| compound | space group | functional | result | measured |
|---|---|---|---|---|
| orthorhombic copper niobate | - | r2SCAN+U | density 5.63 g/cm³; energy above the convex hull of competing phases -3 meV/atom | CuNb2O6 (phase not stated): density 5.6 g/cm³ |
| Cu$_{2}$NiTeO$_{6}$ | Ibca, #73 | r2SCAN+U | density 6.24 g/cm³; energy above the convex hull of competing phases 12 meV/atom | - |
| Pd$_{5}$Se$_{8}$ | F$\bar{4}$3m, #216 | r²SCAN | density 6.70 g/cm³; energy above the convex hull of competing phases 45 meV/atom; crystal binding energy relative to isolated atoms 3.43 eV per atom; N(E$_{F}$) 0.31 per eV per atom | - |
| RbPrO$_{2}$ | R$\bar{3}$m, #166 | r²SCAN | density 5.55 g/cm³; energy above the convex hull of competing phases -105 meV/atom | - |
| ScNi8P2 | C2/m | r²SCAN | density 7.51 g/cm³; energy above the convex hull of competing phases 40 meV/atom; crystal binding energy relative to isolated atoms 4.87 eV per atom; N(E$_{F}$) 0.65 per eV per atom | - |
| Ba$_{4}$GaO | P2$_{1}$/m, #11 | rev-vdW-DF2 | density 4.48 g/cm³; energy above the convex hull of competing phases 66 meV/atom; N(E$_{F}$) 1.14 per eV per atom | - |
| ZnRuO$_{4}$ | P2/c, #13 | r²SCAN | density 6.01 g/cm³; energy above the convex hull of competing phases 45 meV/atom; crystal binding energy relative to isolated atoms 4.31 eV per atom | - |
| cesium tetratitanate | C2/m, #12 | r²SCAN | density 4.43 g/cm³; energy above the convex hull of competing phases -15 meV/atom; crystal binding energy relative to isolated atoms 6.14 eV per atom | - |
| Th$_{2}$Ge$_{3}$Sb | Amm2, #38 | r²SCAN | density 9.02 g/cm³; energy above the convex hull of competing phases 4 meV/atom; crystal binding energy relative to isolated atoms 5.07 eV per atom; N(E$_{F}$) 0.38 per eV per atom | - |
| Y3Bi2Te | Immm | r²SCAN | density 7.29 g/cm³; energy above the convex hull of competing phases -1 meV/atom; crystal binding energy relative to isolated atoms 4.49 eV per atom; N(E$_{F}$) 0.32 per eV per atom | - |
| calcium ferrite-type strontium scandate | - | r²SCAN | density 4.60 g/cm³; energy above the convex hull of competing phases -42 meV/atom; crystal binding energy relative to isolated atoms 6.68 eV per atom | density 4.59 g/cm³ |
| Zr$_{2}$PTe | R3m, #160 | r²SCAN | density 6.57 g/cm³; energy above the convex hull of competing phases 76 meV/atom; crystal binding energy relative to isolated atoms 5.56 eV per atom; N(E$_{F}$) 0.52 per eV per atom | - |
| CaAu2In | P63/mmc | r²SCAN | density 10.26 g/cm³; energy above the convex hull of competing phases 1 meV/atom; crystal binding energy relative to isolated atoms 3.51 eV per atom; N(E$_{F}$) 0.37 per eV per atom | - |
| Ti$_{4}$ZnN$_{2}$ | Cmcm, #63 | r²SCAN | density 5.51 g/cm³; energy above the convex hull of competing phases 16 meV/atom; crystal binding energy relative to isolated atoms 5.53 eV per atom; N(E$_{F}$) 0.34 per eV per atom | - |
| Li$_{4}$InSbO$_{6}$ | C2, #5 | r²SCAN | density 4.98 g/cm³; energy above the convex hull of competing phases -6 meV/atom; crystal binding energy relative to isolated atoms 4.34 eV per atom | - |
| CaIrB | Cmce, #64 | r²SCAN | density 7.49 g/cm³; energy above the convex hull of competing phases 16 meV/atom; crystal binding energy relative to isolated atoms 5.77 eV per atom; N(E$_{F}$) 0.29 per eV per atom | - |
| Pd$_{13}$Te$_{2}$ | C2/m, #12 | r²SCAN | density 11.54 g/cm³; energy above the convex hull of competing phases 13 meV/atom; crystal binding energy relative to isolated atoms 4.01 eV per atom; N(E$_{F}$) 0.72 per eV per atom | - |
| HgIn$_{4}$Te$_{3}$ | I4/mcm, #140 | r2SCAN+rVV10 | density 7.62 g/cm³; energy above the convex hull of competing phases 137 meV/atom; crystal binding energy relative to isolated atoms 2.55 eV per atom; N(E$_{F}$) 0.30 per eV per atom | - |
| MgGa2SiN4 | I-42m | r2SCAN+rVV10 | density 4.72 g/cm³; energy above the convex hull of competing phases 29 meV/atom; crystal binding energy relative to isolated atoms 5.02 eV per atom | - |
| Co$_{4}$ZnGa$_{11}$ | P2/m, #10 | GGA-PBEsol | density 7.35 g/cm³; energy above the convex hull of competing phases -2 meV/atom; N(E$_{F}$) 0.37 per eV per atom | - |
| As$_{4}$Te$_{3}$ | R$\bar{3}$m, #166 | r2SCAN+rVV10 | density 6.30 g/cm³; energy above the convex hull of competing phases 51 meV/atom; crystal binding energy relative to isolated atoms 2.78 eV per atom; N(E$_{F}$) 0.05 per eV per atom | - |
| aluminum arsenite | R$\bar{3}$, #148 | r2SCAN+D4 | density 4.02 g/cm³; energy above the convex hull of competing phases 2 meV/atom | - |
| Hf$_{3}$ZrN | Cm, #8 | r²SCAN | density 11.31 g/cm³; energy above the convex hull of competing phases 39 meV/atom; crystal binding energy relative to isolated atoms 6.72 eV per atom; N(E$_{F}$) 0.30 per eV per atom | - |
| NaInSe$_{2}$ | I$\bar{4}$2d, #122 | r²SCAN | density 4.05 g/cm³; crystal binding energy relative to isolated atoms 3.14 eV per atom | - |